Computed values

Compound, System, Method, Remark, "C 1s core-level binding energy (CLBE, from the surface's pre-adsorption vacuum level, aligned to one measured peak) [eV]"
pristine (0001) facet of β-phase Si₃N₄, "C atom (in C2H7Si; bonded to 3 H and Si; one of 2 alike) of reacted SiHMe3 (split into C2H7Si (on N and Si) and CH3 (on Si)), adsorbed at an areal density of 0.67/nm²", PBEsol ΔSCF on r2SCAN+rVV10 geometries, "its lab check passed, but had no case like this; the surface is metastable, as it has a lower form; other products may be lower", 289.93
"OH/H-terminated Si₀.₅Ge₀.₅(100) (OH on Si and H on Ge of each dimer, alternating sides along the row)", "C atom (in C11H24N3Zr; bonded to H, 2 C and Zr; one of 5 alike) of reacted ZrCp(NMe2)3 (turned into C11H24N3Zr (with H from the slab, on O)), adsorbed at an areal density of 0.82/nm²", HSE06 ΔSCF on r2SCAN+rVV10 geometries, "its lab check passed, but had no case like this; one random arrangement of the alloy; other products may be lower", 289.41